Au1 Ca1 Rh1 (Imma) / DFT (r2SCAN) / second-order elastic constant C11: 189 GPa / second-order elastic constant C12: 76.9 GPa / second-order elastic constant C13: 94.7 GPa / second-order elastic constant C22: 150 GPa / second-order elastic constant C23: 102 GPa / second-order elastic constant C33: 160 GPa
Ga4 Rh2 Sc3 (C2/m) / DFT (r2SCAN) / second-order elastic constant C44: 44.2 GPa / second-order elastic constant C55: 69.0 GPa / second-order elastic constant C66: 55.0 GPa / second-order elastic constant C15: -22.4 GPa / second-order elastic constant C25: -30.5 GPa / second-order elastic constant C35: -9.1 GPa
Cu4 In1 Ti1 (F-43m) / DFT (r2SCAN) / second-order elastic constant C11: 196 GPa / second-order elastic constant C12: 106 GPa / second-order elastic constant C44: 69.1 GPa
Al2 Cu8 Ga1 (C2/m) / DFT (r2SCAN) / second-order elastic constant C46: 8.2 GPa
Ba3 Ga2 Zn4 (C2/m) / DFT (r2SCAN) / second-order elastic constant C46: -0.6 GPa
C2H8CaO6P2 (C2/c) / r²SCAN+rVV10 / second-order elastic constant C11: 24.9 GPa / second-order elastic constant C12: 10.3 GPa / second-order elastic constant C13: 11.8 GPa / second-order elastic constant C22: 36.3 GPa / second-order elastic constant C23: 26.8 GPa / second-order elastic constant C33: 56.5 GPa
Fe1 In1 La3 (Pm-3m) / DFT (r2SCAN) / second-order elastic constant C11: 80.2 GPa / second-order elastic constant C12: 34.9 GPa / second-order elastic constant C44: 24.9 GPa
Ca1 Fe6 Ge6 (P6/mmm) / DFT (r2SCAN) / second-order elastic constant C11: 228 GPa / second-order elastic constant C12: 61.8 GPa / second-order elastic constant C13: 49.5 GPa / second-order elastic constant C33: 315 GPa / second-order elastic constant C44: 67.5 GPa
Ir5 Mo4 Nb1 (P4/mmm) / DFT (r2SCAN) / second-order elastic constant C11: 631 GPa / second-order elastic constant C12: 98.0 GPa / second-order elastic constant C13: 218 GPa / second-order elastic constant C33: 547 GPa / second-order elastic constant C44: 206 GPa / second-order elastic constant C66: 94.9 GPa
LuV2O6 (P-1) / r²SCAN+U / second-order elastic constant C44: 80.0 GPa / second-order elastic constant C55: 67.2 GPa / second-order elastic constant C66: 81.6 GPa / second-order elastic constant C14: 13.7 GPa / second-order elastic constant C15: 3.1 GPa / second-order elastic constant C16: 5.2 GPa
Ca6Co3RhO12 (P-1) / r²SCAN+U / second-order elastic constant C44: 74.3 GPa / second-order elastic constant C55: 74.6 GPa / second-order elastic constant C66: 69.7 GPa / second-order elastic constant C14: 2.9 GPa / second-order elastic constant C15: 5.8 GPa / second-order elastic constant C16: 10.8 GPa
La2 S5 Sn1 (Pbam) / DFT (r2SCAN) / second-order elastic constant C11: 102 GPa / second-order elastic constant C12: 47.8 GPa / second-order elastic constant C13: 60.6 GPa / second-order elastic constant C22: 128 GPa / second-order elastic constant C23: 62.9 GPa / second-order elastic constant C33: 147 GPa
Fe1 Li1 O8 Se2 (C2/m) / r²SCAN+U / second-order elastic constant C46: 12.4 GPa
Ag3 In2 La1 (Cmmm) / DFT (r2SCAN) / second-order elastic constant C11: 120 GPa / second-order elastic constant C12: 53.5 GPa / second-order elastic constant C13: 44.5 GPa / second-order elastic constant C22: 121 GPa / second-order elastic constant C23: 57.4 GPa / second-order elastic constant C33: 145 GPa
P1 S2 Se2 Y1 (P-1) / r²SCAN+rVV10 / second-order elastic constant C44: 10.0 GPa / second-order elastic constant C55: 13.6 GPa / second-order elastic constant C66: 10.1 GPa / second-order elastic constant C14: 1.5 GPa / second-order elastic constant C15: -7.9 GPa / second-order elastic constant C16: -8.7 GPa
Ba1 Rh3 Zn2 (P6/mmm) / DFT (r2SCAN) / second-order elastic constant C11: 173 GPa / second-order elastic constant C12: 85.0 GPa / second-order elastic constant C13: 86.3 GPa / second-order elastic constant C33: 214 GPa / second-order elastic constant C44: 54.2 GPa
Al6 Ca4 Cr1 O16 (I-4) / DFT (r2SCAN) / second-order elastic constant C11: 108 GPa / second-order elastic constant C12: 57.2 GPa / second-order elastic constant C13: 65.6 GPa / second-order elastic constant C33: 117 GPa / second-order elastic constant C44: 38.9 GPa / second-order elastic constant C66: 42.6 GPa
Hf1 O6 Si2 (C2/c) / DFT (r2SCAN) / second-order elastic constant C11: 180 GPa / second-order elastic constant C12: 87.3 GPa / second-order elastic constant C13: 41.2 GPa / second-order elastic constant C22: 196 GPa / second-order elastic constant C23: 63.4 GPa / second-order elastic constant C33: 200 GPa
Ca3Ni6Sn5 (Immm) / DFT (r2SCAN) / second-order elastic constant C11: 175 GPa / second-order elastic constant C12: 60.9 GPa / second-order elastic constant C13: 67.4 GPa / second-order elastic constant C22: 90.2 GPa / second-order elastic constant C23: 56.7 GPa / second-order elastic constant C33: 133 GPa
Ag1 Ga2 In1 Sc4 (R-3m) / DFT (r2SCAN) / second-order elastic constant C11: 149 GPa / second-order elastic constant C12: 58.1 GPa / second-order elastic constant C13: 41.0 GPa / second-order elastic constant C33: 161 GPa / second-order elastic constant C44: 29.6 GPa / second-order elastic constant C14: -24.5 GPa
In2 Ir1 Y1 (Cmcm) / DFT (r2SCAN) / second-order elastic constant C11: 146 GPa / second-order elastic constant C12: 84.2 GPa / second-order elastic constant C13: 101 GPa / second-order elastic constant C22: 142 GPa / second-order elastic constant C23: 81.2 GPa / second-order elastic constant C33: 119 GPa
Ca1 In6 Sn2 (P-3m1) / DFT (r2SCAN) / second-order elastic constant C11: 59.3 GPa / second-order elastic constant C12: 50.2 GPa / second-order elastic constant C13: 22.7 GPa / second-order elastic constant C33: 76.4 GPa / second-order elastic constant C44: 6.4 GPa / second-order elastic constant C14: 1.1 GPa
C3 N1 Zr4 (Pm-3m) / DFT (r2SCAN) / second-order elastic constant C11: 500 GPa / second-order elastic constant C12: 111 GPa / second-order elastic constant C44: 177 GPa
Cu2 Ga1 Mn1 Se4 (I-42m) / DFT (r2SCAN) / second-order elastic constant C11: 80.9 GPa / second-order elastic constant C12: 60.7 GPa / second-order elastic constant C13: 55.7 GPa / second-order elastic constant C33: 80.4 GPa / second-order elastic constant C44: 26.5 GPa / second-order elastic constant C66: 27.2 GPa
Mg16AgAl12 (Cm) / DFT (r2SCAN) / second-order elastic constant C46: -1.5 GPa
CaMg9Au3 (C2/m) / DFT (r2SCAN) / second-order elastic constant C46: 1.7 GPa
Ga1 Ni4 Y1 (Cmmm) / DFT (r2SCAN) / second-order elastic constant C44: 54.9 GPa / second-order elastic constant C55: 91.1 GPa / second-order elastic constant C66: 60.8 GPa
full-Heusler Ru2TiSi / DFT (r2SCAN) / second-order elastic constant C11: 499 GPa / second-order elastic constant C12: 150 GPa / second-order elastic constant C44: 134 GPa
naldrettite (Pd2Sb) / DFT (r2SCAN) / second-order elastic constant C11: 138 GPa / second-order elastic constant C12: 118 GPa / second-order elastic constant C13: 119 GPa / second-order elastic constant C22: 216 GPa / second-order elastic constant C23: 117 GPa / second-order elastic constant C33: 225 GPa
Cr1 F2 Mg1 O8 P2 V1 (P-1) / r²SCAN+U / second-order elastic constant C45: 5.6 GPa / second-order elastic constant C46: -11.6 GPa / second-order elastic constant C56: 1.7 GPa
SrI2-type CaCl2 / DFT (r2SCAN) / second-order elastic constant C11: 65.8 GPa / second-order elastic constant C12: 18.8 GPa / second-order elastic constant C13: 22.9 GPa / second-order elastic constant C22: 52.2 GPa / second-order elastic constant C23: 28.8 GPa / second-order elastic constant C33: 75.1 GPa
B4 O7 V1 (Cmcm) / r²SCAN+U / second-order elastic constant C11: 458 GPa / second-order elastic constant C12: 146 GPa / second-order elastic constant C13: 163 GPa / second-order elastic constant C22: 294 GPa / second-order elastic constant C23: 119 GPa / second-order elastic constant C33: 425 GPa